We ran HSE06+SOC on a GaSb/AlxGa1−xSb (x = 0.4375) heterostructure, strained to GaSb (001) and found that its CBM of the second layer relative to the first layer is 0.335 eV, its VBM of the first layer relative to the second layer is 0.195 eV, its calculated band gap E_g of the first layer is 0.589 eV and its calculated band gap E_g of the second layer is 1.12 eV.

When Nb5Te4 (110) [I4/m] deposited on Ru (10-10) [P6_3/mmc] is calculated with r²SCAN+rVV10, the ideal work of separation (W_sep) is 2.59 J/m2, the minimum atom–atom distance between film and substrate is 2.47 Å and the work function of the film minus that of the substrate is -0.890 eV.

When Rh (100) [Fm-3m] deposited on Cu3VS4 (100) [P-43m], lattice match 2 is calculated with r²SCAN+rVV10, the minimum atom–atom distance between film and substrate is 2.31 Å and the potential step due to the interface dipole is -0.00129 eV.

When AlP (100) [F-43m]/InN (10-10) [P6_3mc] is calculated with r²SCAN+rVV10 with HSE06 band edges, the VBM of the film relative to the substrate is 0.380 eV and the CBM of the film relative to the substrate is 1.96 eV.

When Ta (100) [Im-3m] deposited on BaGeO3 (001) [P2_12_12_1] is calculated with r²SCAN+rVV10 (remark: this method failed a lab check: work of separation), the ideal work of separation (W_sep) is 1.10 J/m2.

When TaB2 (0001) [P6/mmm] deposited on K2SiF6 (111) [Fm-3m] is calculated with r²SCAN+rVV10 (remark: this method failed a lab check: work of separation), the ideal work of separation (W_sep) is 0.280 J/m2.

We ran r²SCAN+rVV10 with HSE06 band edges on InI (010) [Cmcm]/AgCd2GaS4 (100) [Pmn2_1] and found that its VBM of the film relative to the substrate is 1.32 eV and its CBM of the film relative to the substrate is 0.507 eV.

When LuNiSb (110) [F-43m] deposited on PbSe (110) [Fm-3m] is calculated with r²SCAN+rVV10, the ideal work of separation (W_sep) is 2.03 J/m2, the minimum atom–atom distance between film and substrate is 2.49 Å and the potential step due to the interface dipole is 0.0618 eV.

We ran r²SCAN+rVV10 with HSE06 band edges on Pm-3m VRh3(100) on Cmce Bi2TeO6(010) (remark: this method failed a lab check: a barrier's change between two metals on one substrate) and found that its barrier height Φ_Bn is 0.265 eV and its barrier height Φ_Bp is 2.70 eV.

We ran r²SCAN+rVV10 on Ni3S2 (01-12) [R32] deposited on BiScO3 (010) [Cc] and found that its minimum atom–atom distance between film and substrate is 1.87 Å and its potential step due to the interface dipole is 1.00 eV.

We ran HSE06+SOC on Al0.125Ga0.875N/Al0.8125Ga0.1875N on Al0.125Ga0.875N(0001) (remark: this method failed a lab check: barrier for holes) and found that its VBM of the first layer relative to the second layer is 0.372 eV.

We ran r²SCAN+rVV10 on Tl (0001) deposited on Mo-terminated tungsten carbide-structured MoC (0001) and found that its separation work is 2.11 J/m2, its work of adhesion (limited to the metal's work of cohesion) is 0.938 J/m2, its contact angle is 0 deg and its interface distance d_int is 2.51 Å.

We ran r²SCAN+rVV10 on Fm-3m Ag(111) on P-3m1 SrMg2Bi2(0001) (remark: this method failed a lab check: work of separation) and found that its ideal work of separation (W_sep) is 1.21 J/m2.

When the TaN (110)–MoTe2 monolayer interface is calculated with r²SCAN+rVV10 with HSE06 band edges (remark: this method failed a lab check: a barrier's change between two contacts, against spectra), the barrier height Φ_Bn is 0.439 eV and the barrier height Φ_Bp is 0.937 eV.

When KHgF3 (100) [Pm-3m] deposited on SnTe (100) [Fm-3m], lattice match 2 is calculated with r²SCAN+rVV10, the ideal work of separation (W_sep) is 1.20 J/m2, the minimum atom–atom distance between film and substrate is 2.05 Å and the potential step due to the interface dipole is 0.125 eV.

We ran HSE06+SOC on an InAs/HgxCd1−xSe (x = 0.375) heterostructure, strained to InAs (110) (remark: this method failed a lab check: barrier for electrons) and found that its CBM of the second layer relative to the first layer is -0.0472 eV.

When GaN with an a-Si0.8Y0.2O1.9 overlayer is calculated with dielectric-dependent PBE0 (remark: a learned potential made the glass), the calculated insulator band gap is 8.54 eV.

When InAs (100) covered by Tl is calculated with r²SCAN with HSE06 band edges (remark: this method failed a lab check: a barrier's change between two contacts on one III–V crystal; this method failed a lab check: a barrier's change between two nitrides or other such compounds on Si or Ge), the barrier height Φ_Bn is -0.182 eV and the barrier height Φ_Bp is 0.431 eV.

When P4/mmm CoPt(001) on Pm-3m Mg3NF3(100) is calculated with r²SCAN+rVV10, the minimum atom–atom distance between film and substrate is 2.25 Å and the potential step due to the interface dipole is 1.60 eV.

When Sc5Ge3 (10-11) [P6_3/mcm] deposited on SnS (100) [Pnma] is calculated with r²SCAN+rVV10, the minimum atom–atom distance between film and substrate is 2.53 Å and the potential step due to the interface dipole is -0.177 eV.

We ran r²SCAN+rVV10 with HSE06 band edges on Al2O3 (100) [C2/m]/GaAs (100) [F-43m] and found that its VBM of the film relative to the substrate is -4.01 eV and its CBM of the film relative to the substrate is 1.33 eV. In the lab, the interface of GaAs with Al2O3 shows a valence band offset of 3.67 eV (GaAs's edge is the higher, film, HR-XPS core-level) and a conduction band offset of 2.09 eV (Al2O3's edge is the higher, (100) face, ALD film on S-passivated n-GaAs, XPS and energy loss).

We ran r²SCAN+rVV10 on P63/mmc Ru(0001) on F-43m GaAs(111)B and found that its minimum atom–atom distance between film and substrate is 2.39 Å and its potential step due to the interface dipole is -0.0502 eV.

When YSc3O6 (Ia-3) is calculated with DD-r²SCANH with spin-orbit coupling, the calculated band-gap energy is 6.4 eV.

When a film of NiGe (001) [Pnma] on AgInTe2 (001) [I-42d] is calculated with r²SCAN+rVV10 with HSE06 band edges (remark: this method failed a lab check: a barrier's change between two metals on one substrate), the barrier height Φ_Bn is 0.394 eV and the barrier height Φ_Bp is 0.403 eV.